DFT (r2SCAN) predicts that Sc₂₁RbSe₃₀ [C2/m] has a bulk modulus of 26 GPa.
DFT (r2SCAN) gives Nb₄Sr₃O₁₂ [Im3̄] a bulk modulus of 185 GPa.